Formula & Symmetry & System & measured & Theory & Remark & Result \\
\hline
monoclinic Pd3SnO8 & P21/c, monoclinic & - & - & r2SCAN & - & shear modulus 94 GPa; Young's modulus E 244 GPa \\
orthorhombic ZnBeP2ON4 & Cmc21, orthorhombic & - & - & r2SCAN & - & bulk modulus 159 GPa \\
Fe3Ge2O8 & Pnnm & - & - & r2SCAN+U & - & net magnetization 0.0 Bohr magnetons per atom \\
OI-titanium(IV) oxide & - & - & size of the birefringence 0.1173 (brookite, at 589 nm, 298 K), refractive index 2.58 (brookite, single crystal, at 589 nm, natural mineral) & HSE06, on the structure from r2SCAN, of the electrons alone, at long wavelengths & - & HSE06 birefringence 0.186; index of refraction calculated with HSE06 2.557 \\
Cs3NbTe4 & Pnma & (010) surface & - & r2SCAN+rVV10 & - & IP 3.9 eV \\
chalcopyrite BeCN2 & - & - & - & HISS & - & band gap calculated with HISS 6.01 eV; computed E_g^dir − E_g (HISS) 0.00 eV \\
tetragonal NiZnAl4 (110) & P4/mcc, tetragonal & no spin & - & r2SCAN & - & surface energy 1.1 J/m^2 \\
clinometaborite (metaboric acid) & - & - & formation enthalpy -189.8 kcal/mol (II, monoclinic, single crystal, 298 K, solution calorimetry) & r2SCAN & - & formation energy from the elements -2.0 eV per atom \\
cubic Li3PoF & Pm-3m, cubic & - & - & HSE06 & - & average volume per atom 16 A^3/atom \\
C11b moly disilicide (101) & - & - & - & r2SCAN & - & surface energy 2.3 J/m^2 \\
orthorhombic Rb2BaGeTe4 & P21212, orthorhombic & - & - & HSE06 & - & computed minimum vertical gap between the valence and conduction bands 1.47 eV \\
Cr2ZrVO6 & P-31c & - & - & r2SCAN & - & crystal density 5.40 g cm⁻³; decomposition energy (negative if stable) 63 meV atom⁻¹; cohesive energy 6.18 eV per atom \\
ZnSi36C36 & P-3m1 & (0001) surface & - & r2SCAN & - & E_vac − E_F 4.0 eV \\
tetragonal KTaSi2O7 (100) & P4bm, tetragonal & - & - & r2SCAN & - & surface energy 1.4 J/m^2 \\
orthorhombic BeGa4S7 & Imm2, orthorhombic & - & - & r2SCAN & - & average volume per atom 20 A^3/atom \\
monoclinic gallium monotelluride & C2/m, monoclinic & - & formation enthalpy -78.8 kJ/mol (298 K, calorimetry) & HSE06+D3 & - & formation energy from the elements -0.4 eV per atom \\
trigonal LiGaN & P-3m1, trigonal & - & - & r2SCAN & - & average volume per atom 11 A^3/atom \\
tetragonal calcium metavanadate & I4/mmm, tetragonal & - & - & G0W0 from r2SCAN & or more & G0W0 electron effective mass along the heaviest direction 50 m_e \\
NiCu3Zn2 & P4/mmm & - & - & r2SCAN & - & crystal density 8.89 g cm⁻³; decomposition energy (negative if stable) 20 meV atom⁻¹; cohesive energy 3.33 eV per atom; N(E_F) 0.29 per eV per atom \\
LiBO2 & P21 & - & - & r2SCAN & - & bulk modulus 58 GPa \\
Mn2GeN3 & Cmc21 & (001) surface & - & r2SCAN & - & surface energy 1.2 J/m^2 \\
hcp gold & - & - & - & PBEsol, harmonic & - & PBEsol frequency of the lowest zone-center optical mode (imaginary given as negative) 39 cm-1; highest zone-centre vibrational frequency in PBEsol neglecting LO–TO splitting 145 cm-1; lowest phonon frequency at cell-doubling q-points (PBEsol, negative if imaginary) 29 cm-1; most negative phonon frequency (PBEsol, 0 if no imaginary modes) 0 cm-1; maximum lattice vibrational frequency at the PBEsol level 152 cm-1; ⟨ω_ph⟩ from PBEsol 89 cm-1 \\
orthorhombic MgIn2SnO6 & Ibca, orthorhombic & - & - & an optimally tuned hybrid with spin-orbit coupling & - & computed energy band gap 3.8 eV \\
hexagonal SrBe3O4 & P-62c, hexagonal & temperature: 300 & - & r2SCAN & - & lattice thermal conductivity κ_L in the c direction at 300 K from the phonon BTE with the r2SCAN functional 8.90 W/mK \\